Calculated properties

At the r2SCAN+U level, V<sub>2</sub>ZrO<sub>4</sub> (space group Cmmm) shows a formation energy from the elements of -2.70 eV per atom.

At the phonons at Γ and the response to a field (r2SCAN+rVV10) level, InBiS<sub>3</sub> (space group P2<sub>1</sub>/m) shows a static permittivity entered in the AMSET transport calculation of 35.0 and an effective energy of the polar optical phonons of 30 meV.

According to r2SCAN, ScAgSeS (space group R3m) has a r2SCAN electronic dielectric constant of 8.02.

At the Boltzmann equation in r2SCAN level, HfSbTe (space group Immm) shows a relative coherence contribution to the lattice thermal conductivity at 300 K (BTE, r2SCAN) of 1.08 % and an average frequency-normalised phonon broadening at 300 K at the r2SCAN level of 0.4 %.

At the r2SCAN+U level, NiGeO<sub>3</sub> (space group R-3) shows a MFP above which phonons contribute half of κ<sub>L</sub> at 300 K from the Boltzmann transport equation with r²SCAN+U of 76.3 nm, a 4-phonon to total scattering rate ratio τ<sub>4ph</sub>⁻¹/τ<sub>tot</sub>⁻¹ for heat-carrying modes (phonon BTE, r2SCAN+U, 300 K) of 3.1 % and a ratio of polycrystalline (50 nm grains) to single-crystal lattice thermal conductivity at 300 K in r2SCAN+U of 43.2 %.

According to phonons alone in r2SCAN, at 300 K, La4Cu3O4S4 (space group I-42m) has a r2SCAN electron mean free path at 300 K, including any spin-orbit correction of 4.6 nm and a phonon-limited electrical resistivity at 300 K of 103.85 μΩ-cm.

According to r2SCAN, Pr<sub>2</sub>C<sub>2</sub>H (space group C2/m) has a theoretical density of 5.84 g/cm³, an E<sub>compound</sub> − E<sub>competing</sub> phases of 11 meV/atom and an electronic DOS g(E<sub>F</sub>) of 0.40 per eV per atom.

According to r2SCAN, OsWB<sub>2</sub> (space group Amm2) has a theoretical density of 16.19 g/cm³, an E<sub>compound</sub> − E<sub>competing</sub> phases of 270 meV/atom, an atomisation energy per atom of 7.17 eV per atom and an electronic DOS g(E<sub>F</sub>) of 0.49 per eV per atom.

At the r2SCAN level, MgZr(BO3)2 (space group R-3) shows a net spin moment of 0.00 μ_B/atom.

At the HSE06, on the structure from r2SCAN level, V<sub>3</sub>PaO<sub>6</sub> (space group R3) shows a clamped-ion dielectric permittivity ε(∞) of 8.18.

At the r2SCAN level, the (312) face of CuAl2-type iron digermanide shows a work function of 4.41 eV.

At the r2SCAN level, the (30-31) face of κ-Mo<sub>4</sub>Zr<sub>9</sub>B shows a surface formation energy of 2.12 J/m2.